Simulation summary

compound	symmetry	case	theory	remark	result
Na2SeO4	Fddd	(010) surface, 5.2 Å film	MACE-MPA-0+D3(BJ) (machine-learned potential)	-	surface formation energy 0.54 J/m2
CdZnSeTe (11-20)	No. 160	4.4 Å film	GGA-PBE	-	valence band maximum below the vacuum level 5.59 eV
TaMoN2	No. 156	point defect C(N) (site 4 of 4), 6.25% C	r²SCAN	-	cell parameter a 2.899 Å; c 11.51 Å; per-atom volume change ΔV/V0 0.499 %
C	No. 69	point defect P(C), 1 in 48	r²SCAN+rVV10	-	cell parameter a 2.479 Å; cell length b 4.294 Å; ⟨d⟩ from the doped site to its 3 NNs 1.624 Å
SnSi3 (11-20)	No. 156	10.0 Å film, hydrogen-capped	HSEsol	-	calculated Eg (direct) 2.114 eV
AgGaSeTe (11-20)	No. 156	9.6 Å film	GGA-PBEsol	-	calculated bandgap energy 0.79 eV
TiS2	No. 164	neutral point defect Vac(Ti), 27-atom cell, Ti-rich	PET-OMat-S (machine-learned potential)	doubtful: it includes the strain energy of another functional's geometry	ΔEf 6.77 eV
β-Ag2Te	P21/c	(010) surface, 6.6 Å film	LDA	-	valence band maximum below the vacuum level 5.02 eV
TaW2 (001)	No. 69	20.2 Å film	GGA-PBEsol	-	D(E) averaged from about 0.2 eV below to about 0.2 eV above EF 0.538 states/eV per atom
MnNiTe2 (10-10)	No. 164	3.5 Å film	WC	-	net magnetization 0.98 Bohr magnetons per atom
ScAuGe	P63mc	neutral Au-on-Sc antisite, 36-atom cell, from the pure elements	LDA	doubtful: it includes the strain energy of another functional's geometry	ΔEf 3.09 eV
ZrTa (010)	No. 65	11.9 Å film	SevenNet-l3i5 (machine-learned potential)	-	surface formation energy 1.09 J/m2